* Al2As4In3Sb (Imm2), (0 1 0) slab, 8.5 Å film: HISS theoretical band gap 1.46 eV
* Hf6O (R-3), neutral H interstitial, 28-atom cell, O-rich: DFT-PBEsol formation energy -0.39 eV
* Al3CuLa3Pd2 (P31m), gadolinium incorporated on the lanthanum sublattice (Gd(La)), 1 in 9: DFT-PBEsol substitution energy -0.16 eV
* Au3Ca2Y2 (R-3m), neutral calcium vacancy (V(Ca)), 28-atom cell: DFT-r2SCAN largest shift of a host atom 0.251 Å
* Y2CF2, (11-20) film, about 7 Å thick (on the ordered crystal's own axes), with Sc for the outermost Y: DFT-PBEsol electron affinity 2.26 eV
* TiNb2TaC4 (P4/mmm): vdW-DF3-opt1 density of states within about 0.4 eV of the Fermi level 0.351 states/eV per atom
* TbH2O2Cl (P21/m): DFT-HSE06 (remark: not the ground state) largest spin moment on one atom 5.892 μB
* tin sesquioxide (Sn2O3) (R-3), isolated sheet, 1 layer: DFT-HSE06 electron effective mass 0.64 m_e
* C2Hf2N5Ti5 (P-1), oxygen incorporated on the nitrogen sublattice (O(N)) (next to 6 Ti), 1 in 10: MACE-MPA-0 (machine-learned potential) substitution energy -1.66 eV
* LaFeCoB2 (I-4m2): SevenNet-l3i5 (machine-learned potential) volume 13.7 Å³/atom
* HNaSeZn (R-3m), copper incorporated on the zinc sublattice (Cu(Zn)), 1 in 8: r2SCAN+D3(BJ)-ATM net spin moment of the cell 1 μB, largest spin moment on one atom 0.332 μB
* Zr2CoSi (Pmc21), (010) surface, 10.6 Å film: DFT-HSE06 theoretical band gap 0.00 eV
* GaSnTi4 (P-6m2), (11-20) slab, 4.6 Å film: rev-vdW-DF2 work function 4.40 eV
* TaMo3Se4Te4 (P1), neutral Te interstitial, 24-atom cell: r2SCAN+SOC (remark: doubtful: the cells may differ in a second way, such as a distortion that only some of them made, so their differences needn't come from the stated change) density of states within about 0.4 eV of the Fermi level 0.231 states/eV per atom
* Ga2InN6Sc3 (Pm), oxygen incorporated on the nitrogen sublattice (O(N)) (next to 3 Ga and 3 Sc), 1 in 12: DFT-HSE06 theoretical widest gap near the Fermi level 1.803 eV, theoretical gap between filled and empty levels 0.000 eV
* ZrAuCu (P-6m2), Cd substituting for Cu, 1 in 12: DFT (LDA) (remark: doubtful: it includes the strain energy of another functional's geometry) substitution energy -0.16 eV
* hcp silver (P63/mmc), (10-11) slab, 10.9 Å film: SCC-DFTB (tight binding) theoretical band gap 0.00 eV [expt.: bulk Ag (Fm-3m): band gap 0 eV (a metal, no gap)]
* α-CuI2O6, chromium incorporated on the copper sublattice (Cr(Cu)), 1 in 4: DFT-r2SCAN lattice constant a 5.528 Å, lattice constant b 5.132 Å, lattice constant c 9.338 Å, mean distance from the doped site to its 4 nearest neighbours 1.980 Å, change in volume per atom -0.011 %
* Cu2NbZn3 (P4/mmm): DFT-PBEsol bulk modulus 147 GPa
* BiGaO3 (Pmc21), (0 1 0) slab, 17.6 Å film: DFT-HSE06 mean distance to the nearest neighbour 1.950 Å, distance between the film's outermost nuclei 16.35 Å, shortest distance between two atoms 1.822 Å
* Al2HfPd8 (Immm), (0 0 1) slab, 12.2 Å film: MS-B86bl (remark: doubtful: it includes the strain energy of another functional's geometry) surface energy 1.63 J/m2
* Ba4LiO12Ru3 (Im-3m): DFT-HSE06 (remark: not the ground state; doubtful: a missing or small moment may come from starting with too little spin, or none) largest spin moment on one atom 0.450 μB
* PtSe8Sn2Ta (Pm), isolated sheet, 1 layer: rVV10 cleavage energy 0.39 J/m2
* TiV2 (I4/mmm): BEEF-vdW theoretical band gap 0.00 eV
* NbPtRh2 (P4/mmm), neutral rhodium-on-niobium antisite (Rh(Nb)), 32-atom cell: DFT-PBEsol density of states within about 0.4 eV of the Fermi level 0.818 states/eV per atom
* NbNi6V (P-6m2): RPA@r2SCAN formation energy -0.20 eV/atom
* GaI4Y (C2/m): r2SCAN+rVV10 volume 39.9 Å³/atom
* GeSY (P4/nmm), (1 0 1) slab, 13.7 Å film: DFT-HSE06 (remark: doubtful) work function 4.21 eV
* AgCaS3Y (P21/m), (1 0 0) slab, 14.6 Å film: DFT (LDA) electron affinity 4.76 eV
* Al2CuPt3 (P4/mmm), (1 1 0) slab, 8.0 Å film: TASK work function 4.70 eV
* CuIrSrZn (R3m): DFT-HSE06 (remark: doubtful: it includes the strain energy of another functional's geometry) formation energy -0.21 eV/atom
* AsGaIn2Sb2 (P-4m2): DFT-HSE06 theoretical gap between filled and empty levels 0.190 eV